Computed values

PET-OMat-S (machine-learned potential) gives Sc$_3$FeGa$_3$Sn$_2$(10$\bar{1}$0) (P$\bar{6}$2m, no. 189) (18.0 Å film) an E$_{surf}$ of 0.80 J m⁻².
r2SCAN meta-GGA predicts that the (110) surface of Ti2Pt2InBi (I-42d) (6.6 Å film) has a workfunction of 4.21 eV.
rVV10 predicts that a two-dimensional (2D) nanosheet of SnAs (R3m, no. 160) (2 layers) has an electron affinity χ of 4.68 eV.
When GeBi2Te4 (R-3m) is measured, the band gap is 0.19 eV (trigonal). rVV10 predicts that GeBi$_2$Te$_4$ (R$\bar{3}$m, no. 166) has a theoretical width of the largest electronic gap close to E$_F$ of 0.503 eV and a theoretical HOMO-LUMO energy gap ΔE$_{HL}$ of 0.503 eV.
r2SCAN meta-GGA gives Ca$_3$Cu$_2$O$_5$ (Immm, no. 71) a cell volume per atom of 12.1 Å3/atom.
MS-PBEl predicts that the Nb$_\text{Mg}$ defect in Mg$_2$SiO$_4$ (I4$_1$/amd, no. 141) (1 in 8) (remark: doubtful: it includes the strain energy of another functional's geometry) has an energy of substitution of 4.22 eV.
PET-OMat-S (machine-learned potential) predicts that ordered Hf$_{2.5}$Zr$_{0.5}$Co$_2$ (P4/mmm, no. 123) has a G$_{Hill}$ of 52.70 GPa, an aggregate Young's modulus Y (VRH) of 139.9 GPa, an elastic stiffness constant C$_{11}$ of 217.5 GPa, an elastic stiffness constant C$_{12}$ of 101.1 GPa, an elastic stiffness constant C$_{13}$ of 99.13 GPa and an elastic stiffness constant C$_{33}$ of 187.4 GPa.
GGA-PBEsol predicts that Au2CuZrTe4 (Fmm2) has a near-Fermi-level density of states (DOS, window half-width ≈ 0.4 eV) of 0.580 states/eV per atom.